First-principles data

| crystal | symmetry | system | method | remark | result |
|---|---|---|---|---|---|
| vacancy-compensated Na-doped wurtzite ZnO (Na on 4.17% of cation sites, vacancies on 2.08% of O sites) | - | stress-free, one quasi-random Zn46Na2O47 cell, lowest unconstrained path found for polarization reversal in 48 formula units | r2SCAN+rVV10 | not checked against measurements | switching barrier 55.2 meV per formula unit |
| amorphous multicomponent oxide with In, Ga and Zn cations in a mole ratio of 2:3:1 | - | O atom (neighbours Ga at 1.86 Å (which has 5 O), Ga at 1.90 Å (4 O), In at 2.12 Å (6 O)), defect-free, quenched sample 6, 1 eV broadening, energy scale calibrated to ZnO's measured peak | r2SCAN with half a core hole | such values missed their lab check; a learned potential made the glass | onset of the O K-edge absorption (where the cross-section reaches 0.25 Mb) 531.90 eV; centroid of the O K-edge absorption (over 528 to 548 eV) 539.19 eV; peak energy of the O K-edge absorption (1st of 3 peaks) 534.3 eV; peak energy of the O K-edge absorption (2nd of 3 peaks) 538.6 eV; peak energy of the O K-edge absorption (3rd of 3 peaks) 542.9 eV |
| α-Al2O3 | - | hafnium–germanium complex (Hf_Al–Ge_Al), charge -1, spin 1/2, about C3 symmetry, nucleus: O with 3 Al at 1.81 to 1.91 Å and 1 Ge at 2.01 Å, 2.01 Å from the atom with the most spin, mean of 3 alike | HSE06 | - | principal ¹⁷O hyperfine value (smallest in size) -34.5 MHz; principal ¹⁷O hyperfine value (middle in size) -35.0 MHz; principal ¹⁷O hyperfine value (largest in size) -65.3 MHz; core-polarization part of the isotropic ¹⁷O hyperfine coupling 7.17 MHz |
| amorphous In-Ga-Zn oxide (In:Ga:Zn = 3:1:1) | - | Zn atom (bonded to 4 O; 3.73 Å from the defect) at interstitial H (charge -1; as a hydroxyl; nearest metals Ga at 2.4 Å, Ga at 2.4 Å, In at 3.0 Å, In at 3.0 Å and Zn at 3.3 Å) | r²SCAN | such values missed their lab check; a learned potential made the glass; metals trap two of the electrons, and in HSE06 such forms are almost never as stable as charge +1; includes a lasting rearrangement of the glass | quadrupole coupling C_Q of ⁶⁷Zn -12.9 MHz; field-gradient asymmetry η 0.58 |
| C on O's site with added F near the interface of amorphous Al2O3 on amorphous InGaZnO4 | - | 6.3 Å into the amorphous InGaZnO4 from interface 2 | r²SCAN | one site in one model; shallow levels aren't counted; includes a wider rearrangement of the stack; its depth differs with its charge | stable charge with the Fermi level at the VBM of amorphous InGaZnO4 5 e |
| surface step Mo(CH2CHCHCH2)3* + O* → Mo(CH2CHCHCH2)2(CH2CHCCH2)* + OH* on an Mo(110) slab carrying 9.1 preadsorbed O atoms per nm² | - | 1.75 nm² cell | optB88-vdW//rev-vdW-DF2 | the same calculation in rev-vdW-DF2 missed its lab check on clean surfaces' barriers; the clean surface's cell may differ in width | energy of the transition state less that on the clean surface, both relative to the gas 3.32 eV |
| bare Ir(111) | - | band of the antisymmetric N-C stretch of CH3 bonded to N (mixed with the rock of CH3 bonded to N; the higher in wavenumber of 2 such; one mode per cell) at the reacting site after the step SiMe3* → SiMe2* + Me* (earlier: SiMe3(NMe2) dissociates at its bond to NMe2), 1.0 nm² cell | rev-vdW-DF2 | not checked against measurements; the product may have lower forms | infrared intensity (per cell, field normal to the surface) 0.0 km/mol |
| Al | Fm-3m | Hf randomly substituted for Al, 2.9 per 100 lattice sites | r2SCAN on PBEsol geometries | - | rough share of the projected density of states at the Fermi level (on Al) 81 %; rough share of the projected density of states at the Fermi level (on Hf) 19 % |